orthorhombic Mg₂ScTa (space group Pmm2) ((001)-plane biaxial strain: +2.4%) was studied in DFT (PBEsol), where its density of states within about 0.2 eV of the Fermi energy equals 0.907 states/eV per atom, its strain energy equals 7.297 meV/atom and its average in-plane stress (tensile positive) equals 2.759 GPa.